At the optPBE-vdW level, Zn$_{18}$Mg$_3$S$_9$P$_2$Te$_{10}$ (space group Cm, no. 8) (far configuration) (remark: doubtful: it includes the strain energy of another functional's geometry) shows an interaction energy of the pair (negative for attraction) of 0.009 eV.

At the PET-OMat-S (machine-learned potential) level, AlSc$_2$Y$_3$PN$_5$ (space group P1, no. 1) (middle dopant–dopant configuration) shows an interaction energy of the pair (negative for attraction) of 0.097 eV.

At the LDA level, FeIn$_7$Se$_8$ (space group P3m1, no. 156) (near pair) (remark: doubtful: it includes the strain energy of another functional's geometry) shows an interaction energy of the pair (negative for attraction) of 0.129 eV.

At the HSE06 level, Nb2PtRh5 (space group P4/mmm) (far pair) (remark: doubtful: it includes the strain energy of another functional's geometry) shows an interaction energy of the pair (negative for attraction) of 0.171 eV.

According to HSE06, Rh$_5$NiMg$_5$P (space group P1, no. 1) (far configuration) (remark: doubtful: it includes the strain energy of another functional's geometry) has an interaction energy of the pair (negative for attraction) of 0.100 eV.

According to r2SCAN+rVV10, Pd$_8$ON$_{15}$ (space group R$\bar{3}$, no. 148) (near pair) (remark: doubtful) has an interaction energy of the pair (negative for attraction) of -0.102 eV.

At the PET-MAD-S 1.6 (machine-learned potential) level, NbSc$_9$Ge$_6$ (space group P$\bar{3}$1m, no. 162) (far configuration) shows an interaction energy of the pair (negative for attraction) of -0.187 eV.

According to HSE06, Si$_{35}$C$_{33}$O$_2$ (space group P1, no. 1) (middle dopant–dopant configuration) (remark: doubtful: it includes the strain energy of another functional's geometry) has an interaction energy of the pair (negative for attraction) of -0.004 eV.

At the MACE-MPA-0 (machine-learned potential) level, IrY$_4$Si$_7$ (space group Cmcm, no. 63) (far configuration) (remark: doubtful: the cell, or its vacuum, may be too small for this result) shows an interaction energy of the pair (negative for attraction) of 0.327 eV.

At the optPBE-vdW level, Ti$_{13}$La$_2$Se$_{12}$ (space group P1, no. 1) (near pair) (remark: doubtful: it includes the strain energy of another functional's geometry) shows an interaction energy of the pair (negative for attraction) of 0.499 eV.

At the TM level, Sc2Mo2Cr7Co (space group Cmm2) (close pair) (remark: doubtful: it includes the strain energy of another functional's geometry) shows an interaction energy of the pair (negative for attraction) of -0.140 eV.

At the LDA level, Ga$_2$Ag$_2$Mg$_2$Se$_5$I (space group Cm, no. 8) (middle dopant–dopant configuration) (remark: doubtful: it includes the strain energy of another functional's geometry) shows an interaction energy of the pair (negative for attraction) of -0.137 eV.